DFT results

DFT-r2SCAN predicts that 1L-GeS in the SnS-type phase (at +2% strain along the zigzag axis with the other axis held, in a form with no polar shift, on the polar form's lattice) (remark: not checked against measurements) has an energy relative to the polar phase of 973.16 meV per 4-atom cell.